{"formula": "TiSiC2", "sg": "R3m", "case": "-1% biaxial strain in the (0001) plane", "xc": "hybrid DFT (HSE06)", "calculated minimum direct band gap [eV]": 1.913, "strain-induced change in total energy [meV atom⁻¹]": 3.240, "average in-plane stress (tensile positive) [GPa]": -4.551}
{"formula": "MgSbS2Cl", "sg": "C2/m", "xc": "mBEEF", "remark": "doubtful", "average electron effective mass [mₑ]": 0.48}